Computed values

Crystal; Space group; Theory; Atomic volume [A^3/atom]
triclinic MoBa3O6; P-1; r²SCAN; 16.6